Calculated properties

- La$_3$RuSb (No. 221): HISS K$_0$ 57 GPa
- CdAl$_2$Te$_4$ (No. 97): PET-OMAD-S (machine-learned potential) elastic tensor component C$_{11}$ -58.55 GPa, elastic tensor component C$_{12}$ 120.1 GPa, elastic tensor component C$_{13}$ 20.65 GPa, elastic tensor component C$_{33}$ 78.83 GPa, elastic tensor component C$_{44}$ 8.85 GPa